First-principles data

Compound; System; Theory; Remark; Common logarithm of the net per-site reaction rate in s⁻¹ at 150 °C, competition from other reactions ignored; Common logarithm of the net per-site reaction rate in s⁻¹ at 250 °C, competition from other reactions ignored; Common logarithm of the net per-site reaction rate in s⁻¹ at 350 °C, competition from other reactions ignored
pristine Ru(0001); "reaction [C8H17S]* + Ru(tmm)(CO)3 → [C8H17S]Ru(tmm)(CO)2* + CO (Ru(tmm)(CO)3 = tricarbonyl(trimethylenemethane)ruthenium) at a full inhibitor layer of 1-octanethiol (bound by OctSH → C8H17S* + ½ H2; 5.7 per nm²), less one molecule per cell,, 10 Pa gas pressure, 1.57 nm² cell"; transition-state theory on rev-vdW-DF2//r2SCAN+rVV10; "not checked against measurements; from a constrained structure, not a true saddle; the reference layer relaxed to a lower form; the top may be a constrained point on the way into the layer; with estimated vibrations"; -15.9; -13.2; -11.3